crystal	symmetry	case	functional	remark	result
Cu2Al3	P-3m1	free-standing 1.43 nm thick (11-20) film, 7 atomic layers, 300 K, current along [0001], by projection on atomic spheres	r²SCAN	-	fraction of the ballistic conductance carried by layer 1 from the top (Al/Cu) 13.5 %; fraction of the ballistic conductance carried by layer 2 from the top (Al/Cu) 13.0 %; fraction of the ballistic conductance carried by layer 3 from the top (Al/Cu) 15.6 %; fraction of the ballistic conductance carried by layer 4 from the top (Al/Cu) 15.8 %
substitutional silicon on an nickel site in a-Ni₅₀Ta₅₀	-	avg. over sites	r²SCAN	not checked against measurements; a learned potential made the glass; only 2 sites gave a value; sites were chosen for an easy hop of the host's atom	impurity–vacancy binding energy with a neighboring V_Ni (positive values mean attraction) -0.07 eV; vacancy-mediated migration barrier into an adjacent Ni vacancy 1.46 eV